{"formula": "Zr4MoIr3", "sg": "I4/mmm", "xc": "rMS-RPBEl", "density of states within about 0.4 eV of the Fermi energy [states/eV per atom]": 0.484}